Simulation summary

We ran r²SCAN+rVV10 on NiGaTe in R-3m and found that its G-modulus is 23.2 GPa, its E-modulus is 60.9 GPa, its Poisson's ratio σ is 0.31, its ρ is 7.39 g/cc, its bulk modulus B is 50.3 GPa and its AU is 1.2. When LaAg(SO4)2 in P-1 is calculated with r2SCAN, the G-modulus is 28.1 GPa, the E-modulus is 74.9 GPa, the Poisson's ratio σ is 0.33, the ρ is 4.74 g/cc, the bulk modulus B is 72.5 GPa and the AU is 0.84.